With DFT-r2SCAN, we obtain for CaBaTi2O6 (P4mm, No. 99) (remark: doubtful) a mean nearest-neighbour distance of 2.053 Å and a c lattice constant of 7.980 Å.